Simulation summary

According to HSE06 on r2SCAN geometries, an O atom (bonded to 2 In and 2 Zn; 3.40 Å from the defect) at an O vacancy holding one H (charge -1; as H on metal; the missing O was bonded to 2 In, 1 Ga and 1 Zn; nearest metals Ga at 2.1 Å, In at 2.1 Å, Zn at 2.5 Å, In at 2.5 Å and In at 3.6 Å) in amorphous oxide with a metal composition of In:Ga:Zn = 3:2:1 (remark: such values missed their lab check; a learned potential made the glass; metals trap two of the electrons, and in HSE06 such forms are almost never as stable as charge +1; includes a lasting rearrangement of the glass) has an oxygen-17 quadrupolar coupling C_Q of 2.06 MHz.
According to r2SCAN, an O atom (bonded to 1 In and 2 Ga; 2.34 Å from the defect) at an O vacancy holding two H (charge +2; as one H on metal and a hydroxyl; the missing O was bonded to 1 In and 2 Ga; nearest metals Ga at 1.8 Å, Ga at 1.9 Å, In at 2.3 Å, Ga at 3.1 Å and Ga at 3.3 Å) in amorphous indium-gallium oxide (1:5 In:Ga) (remark: such values missed their lab check; a learned potential made the glass) has an oxygen-17 quadrupolar coupling C_Q of 5.57 MHz and an electric field gradient asymmetry parameter of 0.67.
At the HSE06 on r2SCAN geometries level, an O atom (bonded to 2 Ga and 1 Zn at 1.85 to 2.02 Å) in amorphous gallium-zinc oxide (2:1 Ga:Zn) (quenched sample no. 4, free of defects) (remark: such values missed their lab check; a learned potential made the glass) shows an oxygen-17 quadrupolar coupling C_Q of 4.92 MHz.
At the HSE06 on r2SCAN geometries level, an O atom (bonded to 3 Ga; 2.97 Å from the defect) at an O vacancy holding one H (charge +1; as H on metal; the missing O was bonded to 1 Ga and 2 Zn; nearest metals Zn at 1.6 Å, Zn at 1.9 Å, Ga at 2.8 Å, Ga at 3.2 Å and Ga at 3.4 Å) in amorphous gallium-zinc oxide (1:1 Ga:Zn) (remark: such values missed their lab check; a learned potential made the glass; includes a lasting rearrangement of the glass) shows an oxygen-17 quadrupolar coupling C_Q of 4.96 MHz.
At the HSE06 on r2SCAN geometries level, an O atom (bonded to 1 Ga and 2 Zn; to 1 Ga and 3 Zn without the defect; 2.61 Å from the defect) at an O vacancy holding one H (charge -1; as H on metal; the missing O was bonded to 1 Ga and 3 Zn; nearest metals Zn at 1.6 Å, Zn at 2.2 Å, Zn at 2.2 Å, Ga at 2.3 Å and Zn at 3.3 Å) in amorphous gallium-zinc oxide (1:5 Ga:Zn) (remark: such values missed their lab check; a learned potential made the glass; it may ionize in a larger cell; metals trap two of the electrons, and in HSE06 such forms are almost never as stable as charge +1) shows an oxygen-17 quadrupolar coupling C_Q of 5.83 MHz.
According to LAK on r2SCAN geometries, an O atom (bonded to 2 In and 2 Zn; 3.16 Å from the defect) at an O vacancy with one H 3.7 Å away (charge -1; as H on metal; the missing O was bonded to 3 In; the metals nearest to the vacant site are In at 1.9 Å, In at 2.0 Å, In at 2.4 Å, In at 2.7 Å and Zn at 4.0 Å) in amorphous indium-zinc oxide (5:1 In:Zn) (remark: such values missed their lab check; a learned potential made the glass; the structure isn't a minimum in HSE06; it may ionize in a larger cell; metals trap two of the electrons, and in HSE06 such forms are almost never as stable as charge +1) has an oxygen-17 quadrupolar coupling C_Q of -2.36 MHz.
At the HSE06 on r2SCAN geometries level, an O atom (bonded to 1 In and 2 Ga at 1.86 to 2.20 Å) in amorphous indium-gallium oxide (1:2 In:Ga) (quenched sample no. 5, free of defects) (remark: such values missed their lab check; a learned potential made the glass) shows an oxygen-17 quadrupolar coupling C_Q of 4.27 MHz.
According to r2SCAN, an O atom (bonded to 2 In and 1 Ga; 2.58 Å from the defect) at an O vacancy with one H 2.1 Å away (charge -1; as H on metal; the missing O was bonded to 1 In and 2 Ga; the metals nearest to the vacant site are Ga at 1.4 Å, In at 1.7 Å, Ga at 2.5 Å, Ga at 3.4 Å and Ga at 3.4 Å) in amorphous In-Ga oxide (In:Ga = 1:1) (remark: such values missed their lab check; a learned potential made the glass; the structure isn't a minimum in HSE06; metals trap two of the electrons, and in HSE06 such forms are almost never as stable as charge +1) has an oxygen-17 quadrupolar coupling C_Q of 4.47 MHz and an electric field gradient asymmetry parameter of 0.52.